Simulation summary

formula, symmetry, system, method, lateral strain ε_lat normal to the plane containing the load axis and [21̄1̄0] at 1% longitudinal tensile strain [%], lateral strain ε_lat normal to the plane containing the load axis and [21̄1̄0] at 2.5% longitudinal tensile strain [%], lateral strain ε_lat normal to the plane containing the load axis and [21̄1̄0] at 5% longitudinal tensile strain [%], lateral strain ε_lat normal to the plane containing the load axis and [21̄1̄0] at 7.5% longitudinal tensile strain [%], lateral strain ε_lat normal to the plane containing the load axis and [21̄1̄0] at 10% longitudinal tensile strain [%], lateral strain ε_lat normal to the plane containing the load axis and [21̄1̄0] at 12.5% longitudinal tensile strain [%]
TaN, P-6m2, "WC-type structure, under a constant hydrostatic pressure of 4 GPa, in tension along [0001], other stresses relaxed, stress and strain counted from the hydrostatic state", r2SCAN, -0.2, -0.4, -0.8, -1.1, -1.3, -1.6